Simulation summary

Q: What does r2SCAN+U give for Li<sub>2</sub>BiNi<sub>3</sub>O<sub>8</sub> (R-3, rhombohedral)?
A: The mean atomic volume is 10.7 Å^3/atom.

Task: estimate the r2SCAN result for Hf<sub>2</sub>Mn (Fd-3m, cubic).
Answer: mean atomic volume 19.1 Å^3/atom

Task: estimate the r2SCANh result for ilmenite-type ZnSnO<sub>3</sub>.
Answer: mean atomic volume 11.3 Å^3/atom

Task: estimate the r2SCAN result for Hf3Rh (I-42m).
Answer: mean atomic volume 19.9 Å^3/atom